SrCu2GeS4 [P3221], (10-10) surface, ending in half a plane of S over Ge, from the bulk band edges by r2SCAN -> electron affinity 3.40 eV
MgGa2O4 [P4122], (110) surface, ending in half a plane of Ga over MgGaO4, from the bulk band edges by HSE06 -> electron affinity 2.56 eV